Calculated properties

LaMgNi8B2 in P6/mmm by r2SCAN => absorption of a small sphere in water (400 to 700 nm) 19 μm²/μm³, absorption of a small sphere in water (700 to 1350 nm) 4.0 μm²/μm³
tetragonal AcNbON2 in P4mm by HSE06 => calculated least direct gap 1.39 eV, calculated band gap with spin-orbit coupling 0.69 eV, calculated least direct gap with spin-orbit coupling 1.32 eV
χ-WCo3 by r2SCAN => reflectance (450 nm) 66 %, reflectance (550 nm) 63 %, reflectance (633 nm) 63 %, reflectance (650 nm) 63 %
orthorhombic Ca3Zn8 in Immm by r2SCAN => electrons per atom (filled shells, Zn 3d) 10, band centre from the Fermi level (filled shells, Zn 3d) -7.43 eV